## α-aluminium oxide (space group No. 167), C-Ca pair (C_O–Ca_Al), charge -1, spin 1, about C1 symmetry, nucleus: O with 4 Al at 1.85 to 1.97 Å, 2.66 Å from the atom with the most spin
HSE06 hybrid DFT results
¹⁷O Fermi contact term: -16.3 MHz
axial component of the ¹⁷O hyperfine tensor, (A∥ − A_iso)/2: -3.62 MHz
¹⁷O quadrupole coupling constant: 2.16 MHz
η: 0.39
site spin magnetisation (Voronoi-cell integration): 0.046 electrons
N_s↑ − N_s↓ in the atom's PAW sphere: 0.004 electrons

## HfZrO₄ (HZO) (space group No. 7), Pt substituting for Hf (Pt_Hf), polar orthorhombic phase, Hf and Zr in alternate (001) planes, charge -1, spin 1/2, about C1 symmetry, nucleus: O with 2 Zr at 1.99 to 2.09 Å and 1 Pt at 2.20 Å, 2.2 Å from the atom with the most spin
PBEsol on HSE06 geometries results
¹⁷O Fermi contact term: -83.4 MHz
axial component of the ¹⁷O hyperfine tensor, (A∥ − A_iso)/2: -31.8 MHz
¹⁷O quadrupole coupling constant: -4.32 MHz
site spin magnetisation (Voronoi-cell integration): 0.205 electrons

## HfO₂ (hafnium dioxide) (space group No. 29), Ta substituting for Hf (Ta_Hf), charge -1, spin 1, about C1 symmetry, nucleus: O with 3 Hf at 2.11 to 2.22 Å and 1 Ta at 2.19 Å, 2.19 Å from the atom with the most spin
DD-PBE0 on HSE06 geometries results
remark: the electron may be partly the host's own
¹⁷O Fermi contact term: 0.59 MHz
axial component of the ¹⁷O hyperfine tensor, (A∥ − A_iso)/2: 2.08 MHz
¹⁷O quadrupole coupling constant: -1.63 MHz
site spin magnetisation (Voronoi-cell integration): 0.074 electrons

## beta-Ga2O3 (space group C2/m), Ca on Ga's site next to Sn on Ga's site, charge +1, spin 1/2, on the Ga site with 6 O at a mean 2.00 Å and the Ga site with 6 O at a mean 2.00 Å, about C1 symmetry, nucleus: O with 3 Ga at 1.86 to 1.95 Å, 2.76 Å from the atom with the most spin
r2SCAN on HSE06 geometries results
remark: in a test radical the isotropic part was over 25% off the all-electron value
¹⁷O Fermi contact term: -10.2 MHz
axial component of the ¹⁷O hyperfine tensor, (A∥ − A_iso)/2: -10.6 MHz

## α-quartz GeO2 (space group P3121), Al on Ge's site next to F on O's site, charge -1, spin 1/2, about C1 symmetry, nucleus: O with 2 Ge at 1.73 to 1.79 Å, 1.79 Å from the atom with the most spin, the higher in isotropic coupling's size of 2 such
r2SCAN on HSE06 geometries results
remark: this charge is never the stable one; in a test radical the isotropic part was over 25% off the all-electron value
¹⁷O Fermi contact term: -104 MHz
axial component of the ¹⁷O hyperfine tensor, (A∥ − A_iso)/2: -22.7 MHz

## monoclinic zirconium oxide, Hf-Ti pair (Hf_Zr–Ti_Zr), charge -2, spin 1, about C1 symmetry, nucleus: O with 2 Zr at 2.11 to 2.20 Å, 1 Hf at 2.12 Å and 1 Ti at 2.31 Å, 2.31 Å from the atom with the most spin
r2SCAN on HSE06 geometries results
remark: in a test radical the isotropic part was over 25% off the all-electron value
¹⁷O Fermi contact term: 0.14 MHz
axial component of the ¹⁷O hyperfine tensor, (A∥ − A_iso)/2: 0.42 MHz